DFT results

Cs2SrZn2Se4 in C2/m, (010) surface, 6.3 Å film | HSE06 | surface energy 0.46 J/m²
Pd3Sb2 in Ibam, (010) slab, 10.9-Å-thick slab | MACE-MPA-0 (machine-learned potential) | surface energy 0.43 J/m²
HfMgAs2 in R3m, (11-20) slab, 9.5-Å-thick slab | r2SCAN | surface energy 1.06 J/m²
Cu2Y2O5 in C2/m, (010) slab, 3.9-Å-thick slab | r²SCAN+rVV10+SOC | surface energy 1.46 J/m²
Sn3Ir2 in C2/c, (010) slab, 12.0-Å-thick slab | r2SCAN | surface energy 1.11 J/m²
Ni2Co2Fe in R-3m, (0001) slab, 10.1-Å-thick slab | r2SCAN | surface energy 2.58 J/m²
Li2SnF6 in P42/mnm, (001) surface, 18.4 Å film | PET-OMat-S+D3(BJ) (machine-learned potential) | surface energy 0.40 J/m²
Au2NiMo in P4mm, (110) slab, 5.8-Å-thick slab | r2SCAN | surface energy 1.76 J/m²